First-principles data

With r2SCAN with HSE06 band edges, we obtain for Si vacancy in Be2GeSiAs4 [I-4] an ε(1+/0) − E$_{v}$ of 0.12 eV and an E$_{c}$ − ε(1+/0) of 1.13 eV. Calculations on a zirconium-for-scandium substitution (Zr$_{\mathrm{Sc}}$) in GaSc$_{3}$Te$_{6}$ [Cmc2$_{1}$] (site 4a: 0 0.09 0) with DD-RSH-CAM (remark: further charges may be stable) yield an ε(1+/0) − E$_{v}$ of 1.02 eV and an E$_{c}$ − ε(1+/0) of 0.03 eV. With r2SCAN with HSE06 band edges, we obtain for a vanadium-for-beryllium substitution in zinc-blende BeS an ε(1+/0) − E$_{v}$ of 2.31 eV, an E$_{c}$ − ε(1+/0) of 1.77 eV, an ε(0/1−) − E$_{v}$ of 4.01 eV and an E$_{c}$ − ε(0/1−) of 0.08 eV. Calculations on a nitrogen-for-sulfur substitution (N$_{\mathrm{S}}$) in InCdAsS [R3m] with r2SCAN+rVV10 with HSE06 band edges yield an ε(0/1−) − E$_{v}$ of 0.04 eV and an E$_{c}$ − ε(0/1−) of 0.88 eV. With r2SCAN+rVV10 with HSE06 band edges, we obtain for a mercury self-interstitial (Hg$_{\mathrm{i}}$) in ordered Mg$_{0.5}$Hg$_{0.5}$Se [P3m1] (remark: further charges may be stable) an ε(2+/0) − E$_{v}$ of 0.86 eV and an E$_{c}$ − ε(2+/0) of 0.29 eV. With DD-RSH-CAM, we obtain for a sulfur vacancy (V$_{\mathrm{S}}$) in Ge$_{2}$P$_{2}$S$_{6}$ [Pc] (site 2a: 0.97 0.23 0.55) (remark: further charges may be stable) an ε(1−/2−) − E$_{v}$ of 2.71 eV and an E$_{c}$ − ε(1−/2−) of 0.49 eV. With r2SCAN with HSE06 band edges, we obtain for a nitrogen-for-selenium substitution (N$_{\mathrm{Se}}$) in Ag$_{2}$La$_{2}$O$_{2}$TeSe [P4mm] (remark: further charges may be stable) an ε(0/1−) − E$_{v}$ of 0.35 eV and an E$_{c}$ − ε(0/1−) of 1.70 eV. Calculations on a carbon-for-arsenic substitution (C$_{\mathrm{As}}$) in Be$_{2}$Si$_{2}$As$_{3}$P [C2] (crystallographic site 4c, frac. coords. [0.25, 0.26, 0.77]) with HSE06 yield an ε(0/1−) − E$_{v}$ of 0.05 eV and an E$_{c}$ − ε(0/1−) of 1.56 eV. Calculations on a lanthanum-for-mercury substitution (La$_{\mathrm{Hg}}$) in Hg$_{2}$Ge$_{2}$AsP$_{3}$ [C2] with r2SCAN with HSE06 band edges yield an ε(1+/0) − E$_{v}$ of 0.49 eV and an E$_{c}$ − ε(1+/0) of 0.00 eV. Calculations on an oxygen vacancy (V$_{\mathrm{O}}$) in Rb$_{2}$CdSe$_{2}$O$_{6}$ [R-3m] with r2SCAN with HSE06 band edges yield an ε(2+/1+) − E$_{v}$ of 0.90 eV, an E$_{c}$ − ε(2+/1+) of 4.54 eV, an ε(1+/0) − E$_{v}$ of 2.28 eV, an E$_{c}$ − ε(1+/0) of 3.16 eV, an ε(0/1−) − E$_{v}$ of 4.66 eV and an E$_{c}$ − ε(0/1−) of 0.79 eV. Calculations on an oxygen vacancy (V$_{\mathrm{O}}$) in Bi$_{2}$P$_{4}$O$_{13}$ [C2/c] (8f lattice site located at 0.11, 0.49, 0.39) with DD-RSH-CAM yield an ε(2+/0) − E$_{v}$ of 4.62 eV, an E$_{c}$ − ε(2+/0) of 3.59 eV, an ε(0/1−) − E$_{v}$ of 6.05 eV, an E$_{c}$ − ε(0/1−) of 2.15 eV, an ε(1−/2−) − E$_{v}$ of 7.49 eV and an E$_{c}$ − ε(1−/2−) of 0.71 eV. With r2SCAN, we obtain for the boron-aluminum pair (B$_{\mathrm{Mg}}$–Al$_{\mathrm{Mg}}$) in B1 MgO (remark: Al_Mg–B_Mg(-1) has rearranged away from the named sites; Al_Mg–B_Mg can rearrange into a lower defect) an ε(1+/1−) − E$_{v}$ of 4.99 eV. With r2SCAN with HSE06 band edges, we obtain for a copper self-interstitial (Cu$_{\mathrm{i}}$) in bytízite (Cu$_{3}$SbSe$_{3}$) an ε(1+/1−) − E$_{v}$ of 0.95 eV and an E$_{c}$ − ε(1+/1−) of 0.37 eV. With HSE06, we obtain for Al on Zn's site in Cu2ZnSiSe2S2 [C2] an ε(1+/0) − E$_{v}$ of 2.03 eV and an E$_{c}$ − ε(1+/0) of 0.03 eV. With r2SCAN with HSE06 band edges, we obtain for magnesium on the nickel site (Mg$_{\mathrm{Ni}}$) in NiMgLa$_{2}$O$_{6}$ [R-3] (remark: further charges may be stable) an ε(1−/2−) − E$_{v}$ of 1.02 eV and an E$_{c}$ − ε(1−/2−) of 1.65 eV. Calculations on the titanium-scandium pair (Ti$_{\mathrm{Zr}}$–Sc$_{\mathrm{Zr}}$) in monoclinic ZrO$_{2}$ with PBE0 (remark: the host may rearrange around Sc_Zr–Ti_Zr(+1); the host may rearrange around Sc_Zr–Ti_Zr(+2)) yield an ε(2+/1+) − E$_{v}$ of 0.69 eV.